Computed values

- a-InGaZnO4 cooled at a rate of 3 × 10¹² K/s, O atom (bonded to 1 In, 1 Ga and 2 Zn at 1.95 to 2.22 Å), defect-free, quenched sample 3: r2SCAN with semicore states (remark: such values missed their lab check; a learned potential made the glass) quadrupole coupling C_Q of ¹⁷O 3.34 MHz
- amorphous ternary oxide containing indium and gallium in a mole ratio of 3 to 1, O atom (bonded to 1 In and 2 Ga; 3.27 Å from the defect) at an O vacancy (charge +2; the missing O was bonded to 2 In and 1 Ga; nearest metals In at 2.1 Å, Ga at 2.4 Å, In at 2.8 Å, In at 3.1 Å and In at 3.5 Å): r²SCAN (remark: such values missed their lab check; a learned potential made the glass; includes a lasting rearrangement of the glass) quadrupole coupling C_Q of ¹⁷O 5.06 MHz, field-gradient asymmetry η 0.21